Simulation summary

We ran DFT (PBEsol) on cubic SnGe (F4̄3m, No. 216) (remark: doubtful: it includes the strain energy of another functional's geometry) and found that its energy relative to the I4̄m2 phase is -71.47 meV per atom.